compound & space group & system & method & remark & result \\
\hline
Zn2HfZrO6 & Fm-3m & - & r²SCAN & without LO-TO splitting & top zone-centre optical mode 935 cm-1 \\
ordered W$_{0.5}$Mo$_{0.5}$S$_2$ & P-6m2 & +2% uniaxial strain along [1-100] & PBE+D3(BJ) & - & average transverse strain -0.336 % \\
Si$_2$V & I4/mmm & - & GGA-PBEsol & without LO-TO splitting & top zone-centre optical mode 405 cm-1 \\
Ag3Cu3Sn2 & Pmm2 & -1% biaxial strain in the (001) plane & LDA & - & volume per atom 15.8 A^3/atom \\
GePt$_2$Ru$_2$Si$_3$ & Pm & - & MACE-MPA-0 (machine-learned potential) & - & volume per atom 14.9 A^3/atom \\
Ge4TeSe3 & R3m & +1.2% uniaxial strain along [0001] & GGA-PBEsol & doubtful & elastic strain energy 0.390 meV atom⁻¹ \\
GeO$_8$SiSn$_2$ & C2 & -0.75% biaxial strain in the (100) plane & HSE06@PBE & - & calculated minimum direct band gap 4.453 eV \\
RuIr3O8 & R-3 & -2.4% biaxial strain in the (0001) plane & AM05 & - & elastic strain energy 23.25 meV atom⁻¹; average in-plane normal stress (+ tensile, − compressive) -16.55 GPa \\
fluorite CaF$_2$ & - & -2.4% biaxial strain in the (001) plane & GGA-PBEsol & - & elastic strain energy 9.496 meV atom⁻¹; average in-plane normal stress (+ tensile, − compressive) -4.847 GPa \\
ordered AlP$_{0.5}$As$_{0.5}$ & P3m1 & +2.4% shear strain between [0001] and [1-100] & PBEsol+D3(BJ)-ATM & - & harmonic mean of the directional hole effective masses 0.357 m_e; elastic strain energy 1.246 meV atom⁻¹; tangential stress 0.787 GPa \\
Mo$_2$Si$_6$Ti & C222 & +3% shear strain between [010] and [001] & GGA-PBEsol & - & average nearest-neighbor distance 2.510 Å; shortest center-to-vertex distance in the Mo coordination polyhedron 2.531 Å; maximum distance from Mo to its first-shell neighbors 2.724 Å \\
KCuO & I4/mmm & - & GGA-PBE & doubtful & harmonic mean of the directional hole effective masses 4.550 m_e \\
MoSSe & - & atomically thin sheet & HSE06 & doubtful & electron affinity 3.86 eV \\
FeLi$_2$MnO$_4$ & C2/c & - & PBE+U & - & volume per atom 9.5 A^3/atom \\
Li2MnN2 & P-3m1 & -0.75% uniaxial strain along [1-100] & PET-OMat-S (machine-learned potential) & - & volume per atom 8.4 A^3/atom \\
Ba$_2$O$_6$ScTa & Pmm2 & -1% biaxial strain in the (010) plane & GGA-PBEsol & doubtful & harmonic mean of the directional hole effective masses 1.617 m_e \\